{"compound": "ordered Hf0.75Zr0.25Se1.25Te0.75", "space_group": "Pm", "system": "neutral Zr on the Hf site (site 3 of 3), 24-atom cell, from the pure elements", "method": "r²SCAN+rVV10", "remark": "doubtful: it includes the strain energy of another functional's geometry", "E_f [eV]": -0.15}
{"compound": "ordered Cd0.5Zn0.5Al2O4", "space_group": "Cm", "system": "neutral O monovacancy (site 2 of 8), 28-atom cell, from the pure elements", "method": "LDA", "remark": "doubtful: it includes the strain energy of another functional's geometry", "E_f [eV]": 6.62}
{"compound": "Td-WTe2", "system": "ultrathin sheet, 2 layers", "method": "PBE+D3(BJ)", "mean nearest-neighbor separation [Å]": 2.748, "thickness t measured between outermost atomic centres [Å]": 11.06, "avg. interlayer spacing [Å]": 6.870}
{"compound": "ZrMoN2", "space_group": "P-6m2", "system": "(11-20) slab, 7.3 Å film", "method": "PBEsol", "density of states within about 0.2 eV of the Fermi energy [states/eV per atom]": 0.609}
{"compound": "Sr2ZrTiO6", "space_group": "I4/m", "method": "PBE", "theoretical largest spacing between adjacent energy levels near the Fermi level [eV]": 2.654, "theoretical HOMO-LUMO gap [eV]": 2.654}
{"compound": "Ga3P2As", "space_group": "P3m1", "method": "WC", "atomic volume [Å³/atom]": 21.4}
{"compound": "monoclinic NbTe2", "space_group": "C2/m", "system": "(010) slab, 7.3 Å film", "method": "r²SCAN", "density of states within about 0.4 eV of the Fermi energy [states/eV per atom]": 0.489}
{"compound": "Mg5Ge", "space_group": "R32", "system": "neutral Mg monovacancy (next to 3 Ge and 9 Mg), 24-atom cell", "method": "PBE+D2", "density of states within about 0.4 eV of the Fermi energy [states/eV per atom]": 0.429}
{"compound": "ordered Ta1.5Nb0.5WC3", "space_group": "P-62m", "method": "r²SCAN+rVV10", "density of states within about 0.4 eV of the Fermi energy [states/eV per atom]": 0.594}
{"compound": "InAsCrO6", "space_group": "P312", "method": "PBEsol", "atomic volume [Å³/atom]": 10.2}
{"compound": "NiCo2S4", "space_group": "I4_1/amd", "system": "Co-site Pt, 1 in 8", "method": "PBEsol", "cell length a [Å]": 6.551, "length of lattice vector c [Å]": 9.276, "mean distance between the dopant and its 6 nearest neighbours [Å]": 2.349, "ΔV/V (per-atom volumes) [%]": 2.376}
{"compound": "fluorite-type AuGa2", "method": "PBEsol", "density of states within about 0.4 eV of the Fermi energy [states/eV per atom]": 0.299}
{"compound": "BaSrNiWO6", "space_group": "F-43m", "method": "PET-OMat-S (machine-learned potential)", "remark": "doubtful: the cell and its end members may not have kept one structure", "ΔE_mix vs. Fm-3m Ba2NiWO6 and Fm-3m Sr2NiWO6 [meV atom⁻¹]": 7.083}
{"compound": "NbVAsP", "space_group": "Imm2", "system": "(100) slab, 10.0 Å film", "method": "PBE", "E_vac − E_F [eV]": 4.55}
{"compound": "Ge3Si3N8", "space_group": "R3", "system": "Al substituting for Si, 1 in 6", "method": "AM05", "remark": "doubtful: it includes the strain energy of another functional's geometry", "ΔE_sub [eV]": 0.88}
{"compound": "Ga5AlN6", "space_group": "P31m", "system": "(10-10) slab, 9.5 Å film", "method": "PET-OMAD-S+D3(BJ) (machine-learned potential)", "surface formation energy [J/m²]": 2.27}